DFT results

| Formula | Case | Functional | Remark | In-plane 2D polarization [pC/m] | Effective charge of a metal atom over its polar displacement [e] |
|---|---|---|---|---|---|
| SnS-type GeTe monolayer | relaxed from a polar start | HSE06 on r2SCAN+rVV10 geometries | not checked against measurements | 376 | 6.3 |